Computed values

[r²SCAN+rVV10] zb-AlN:Y with Y on 4.17% of cation sites, σ = 0, single SQS configuration, Al₄₆Y₂N₄₈: volume per cation site = 21.33 Å³
[r²SCAN+rVV10] In/Ta co-doped orthorhombic Pbcn ZrO₂ with 6.25% In and 6.25% Ta on the cation sites, σ = 0, single SQS configuration, Zr₂₈In₂Ta₂O₆₄: volume per cation site = 36.56 Å³
[r²SCAN+rVV10] zb-Al₀.₆₇Sc₀.₃₃N:In with In on 8.33% of cation sites, σ = 0, single SQS configuration, Al₂₈Sc₁₆In₄N₄₈: volume per cation site = 24.01 Å³
[r²SCAN+rVV10] Lu-substituted Al₀.₆₇Sc₀.₃₃N in the rocksalt structure (Lu cation-site fraction 2.08%), σ = 0, single SQS configuration, Al₃₁Sc₁₆LuN₄₈: volume per cation site = 18.93 Å³
[r²SCAN+rVV10] zinc blende GaN with B on 2.08% of the cation sites, stress-free, one quasi-random Ga47BN48 cell: volume per cation site = 22.34 Å³
[r²SCAN+rVV10] polar orthorhombic (Pca21) HfO2 with Y on 6.25% of the cation sites, Sc on 6.25% of the cation sites and compensating vacancies on 3.12% of the O sites, stress-free, one quasi-random Hf28Y2Sc2O62 cell, uniform polarization reversal with oxygen crossing the cation planes, through Pbcm: volume per cation site (at the transition state) = 32.85 Å³, theoretical band gap (at the transition state) = 3.83 eV
[r²SCAN+rVV10] polar orthorhombic Hf₀.₅Zr₀.₅O₂ (space group 29) with a cation-site Ge fraction of 6.25%, (111) film biaxially strained by -1%, one Hf₁₅Zr₁₅Ge₂O₆₄ SQS, P reversal in 32 f.u., lowest path found, path unconstrained: volume per cation site (at the transition state) = 33.41 Å³, theoretical band gap (at the transition state) = 4.63 eV
[r²SCAN+rVV10] Lu/Nb-codoped HfO₂ in the antipolar Pbca phase, 12.5 cation% Lu and 12.5 cation% Nb, σ = 0, single SQS configuration, Hf₂₄Lu₄Nb₄O₆₄: volume per cation site = 33.00 Å³
[r²SCAN+rVV10] wurtzite AlN with Mg on 12.5% of the cation sites and Sn on 12.5% of the cation sites, stress-free, one quasi-random Al36Mg6Sn6N48 cell, lowest unconstrained path found for polarization reversal in 48 formula units: volume per cation site (at the transition state) = 22.72 Å³, c/a ratio (at the transition state) = 1.610, theoretical band gap (at the transition state) = 2.00 eV
[r²SCAN+rVV10] layered hexagonal (held flat) Al0.75Sc0.25N with B on 8.33% of the cation sites, clamped to the wurtzite phase's (0001) plane at -2% biaxial strain, one quasi-random Al32Sc12B4N48 cell: volume per cation site = 20.04 Å³, c/a ratio = 1.492, mean in-plane stress (positive if tensile) = -26.7 GPa
[r²SCAN+rVV10] (Gd, Ce)-codoped ZrO₂ in the antipolar Pbca structure (6.25% and 3.12% cation substitution, respectively, with compensating vacancies at 1.56% of O sites), σ = 0, single SQS configuration, Zr₂₉Gd₂CeO₆₃: volume per cation site = 34.42 Å³
[r²SCAN+rVV10] zb-AlN:Ga with Ga on 33.3% of cation sites, σ = 0, single SQS configuration, Al₃₂Ga₁₆N₄₈: volume per cation site = 21.39 Å³